Calculations on Sr₂Sc₅O₉ (C2/m) with r2SCAN yield a density of 4.55 g/cm³, a cohesive energy of 6.65 eV/atom and a states at Fermi level of 0.078 per eV per atom.
In the lab, Pt3Al (phase not stated) shows a density of 17.453 g/cm³ (X-ray). Calculations on Pt₃Al (I4/mmm) with r2SCAN yield a density of 17.06 g/cm³, an energy above competing phases of 141 meV/atom, a cohesive energy of 5.74 eV/atom and a states at Fermi level of 0.95 per eV per atom.
With r2SCAN, we obtain for Si5As3H (P-3m1) a density of 3.02 g/cm³, an energy above competing phases of 32 meV/atom and a cohesive energy of 3.86 eV/atom.
Calculations on Mg₅Ti₃O₈ (P-6m2) with r2SCAN yield a density of 4.36 g/cm³, an energy above competing phases of 75 meV/atom and a cohesive energy of 5.67 eV/atom.
With r2SCAN+rVV10, we obtain for Li₃SnF₆ (R-3) a density of 3.43 g/cm³, an energy above competing phases of 119 meV/atom and a cohesive energy of 4.24 eV/atom.
Calculations on K2CaBr4 (Pbam) with r2SCAN+rVV10 yield a density of 3.09 g/cm³, an energy above competing phases of 3 meV/atom and a cohesive energy of 3.56 eV/atom.
Calculations on Ca5Ge2Po2 (I41/acd) with r2SCAN yield a density of 4.82 g/cm³, an energy above competing phases of -22 meV/atom and a cohesive energy of 3.66 eV/atom.
With r2SCAN, we obtain for Cu2CdSiTeSe3 (Cm) a density of 5.53 g/cm³, an energy above competing phases of 21 meV/atom and a cohesive energy of 3.32 eV/atom.
Calculations on HfOsIrIn (F-43m) with r2SCAN yield a density of 16.74 g/cm³, a cohesive energy of 6.52 eV/atom and a states at Fermi level of 0.057 per eV per atom.
With r2SCAN+D4, we obtain for SbS₂ (C2/m) a density of 4.26 g/cm³ and an energy above competing phases of 9 meV/atom.
With r2SCAN, we obtain for Ba3Ca2Si2N6 (C2/c) a density of 4.69 g/cm³, an energy above competing phases of -35 meV/atom and a cohesive energy of 4.94 eV/atom.
Calculations on InGa₅Sb₂₉ (P3m1) with PBEsol yield a density of 6.45 g/cm³, an energy above competing phases of 27 meV/atom and a states at Fermi level of 0.25 per eV per atom.
With r2SCAN, we obtain for HfNiSb (P63/mmc) (no spin) a density of 10.72 g/cm³, a cohesive energy of 5.11 eV/atom and a states at Fermi level of 0.145 per eV per atom.
Calculations on In₄Hf₉N₆ (P-3m1) with r2SCAN yield a density of 12.09 g/cm³, an energy above competing phases of 36 meV/atom, a cohesive energy of 6.32 eV/atom and a states at Fermi level of 0.38 per eV per atom.
Calculations on ordered Ba₀.₅Sr₀.₅O (R-3m) with r2SCAN+rVV10 yield a density of 5.64 g/cm³, an energy above competing phases of 22 meV/atom and a cohesive energy of 5.38 eV/atom.
Calculations on La₆NbO₁₂ (R-3) with r2SCAN yield a density of 6.08 g/cm³, an energy above competing phases of 51 meV/atom, a cohesive energy of 6.86 eV/atom and a states at Fermi level of 0.52 per eV per atom.
With r2SCAN+rVV10, we obtain for Be₇P₃ON₉ (Pmc2₁) a density of 3.22 g/cm³, an energy above competing phases of 5 meV/atom and a cohesive energy of 5.60 eV/atom.
Calculations on Na₃Cu(NO₃)₄ (R-3) with r2SCAN+U+rVV10 yield a density of 2.79 g/cm³ and an energy above competing phases of 35 meV/atom.
Calculations on Ge2NbMo2Te5 (I-42m) with r2SCAN+rVV10 yield a density of 8.22 g/cm³, an energy above competing phases of 127 meV/atom and a cohesive energy of 4.17 eV/atom.
With r2SCAN+rVV10, we obtain for BeB₂N₂ (R-3m) a density of 3.20 g/cm³ and a cohesive energy of 5.89 eV/atom.
With r2SCAN+rVV10, we obtain for BiRuO₃(SeO₄) (P-3) a density of 5.77 g/cm³, an energy above competing phases of 72 meV/atom and a cohesive energy of 4.17 eV/atom.
With r2SCAN+rVV10, we obtain for LiMgMnIn₁₂Ga₂As₁₆ (Fmm2) a density of 5.34 g/cm³, an energy above competing phases of 75 meV/atom, a cohesive energy of 3.19 eV/atom and a states at Fermi level of 0.13 per eV per atom.
Experimentally, PbTe (Fm-3m) has a density of 8.16 g/cm³ (300 K) and a cohesive energy of 465 kJ/mol (heats of formation). Calculations on rock-salt lead telluride with r2SCAN+rVV10 yield a density of 8.13 g/cm³ and a cohesive energy of 3.29 eV/atom.
With r2SCAN, we obtain for TaCoAl (Imma) a density of 10.63 g/cm³, an energy above competing phases of 88 meV/atom, a cohesive energy of 5.79 eV/atom and a states at Fermi level of 0.58 per eV per atom.
With r2SCAN, we obtain for Y2IrO6 (P21/c) a density of 6.60 g/cm³, an energy above competing phases of 38 meV/atom and a cohesive energy of 6.07 eV/atom.
Calculations on Nb₃Zn (P4/nmm) with r2SCAN yield a density of 8.29 g/cm³, an energy above competing phases of 126 meV/atom, a cohesive energy of 5.16 eV/atom and a states at Fermi level of 0.73 per eV per atom.
Calculations on Cs₃BiV₂O₈ (P-3m1) with r2SCAN yield a density of 5.06 g/cm³, an energy above competing phases of -5 meV/atom and a cohesive energy of 4.90 eV/atom.
Calculations on Cs₆RbSiAs₇S₁₅ (P-1) with r2SCAN+rVV10 yield a density of 3.40 g/cm³, an energy above competing phases of 51 meV/atom and a cohesive energy of 3.39 eV/atom.
Measurements on HfO2 (phase not stated) find a cohesive energy of 7.98 eV per atom (atomization enthalpy at 298 K, from measured heats, thermochemical cycle). Measurements on HfO2 (tetragonal, P42/nmc) find a density of 10 g/cm³. With r2SCAN, we obtain for anatase hafnium oxide a density of 8.32 g/cm³, an energy above competing phases of 33 meV/atom and a cohesive energy of 7.78 eV/atom.
With r2SCAN, we obtain for Fe₆AlGe (P-6m2) a density of 7.39 g/cm³, an energy above competing phases of 49 meV/atom, a cohesive energy of 4.52 eV/atom and a states at Fermi level of 0.51 per eV per atom.
With r2SCAN, we obtain for Ti₃Ni (Pm-3n) a density of 5.62 g/cm³, an energy above competing phases of 31 meV/atom, a cohesive energy of 4.86 eV/atom and a states at Fermi level of 0.88 per eV per atom.
Calculations on Ga2Sb4O9 (P-421c) with r2SCAN+rVV10 yield a density of 6.43 g/cm³, an energy above competing phases of 54 meV/atom and a cohesive energy of 4.45 eV/atom.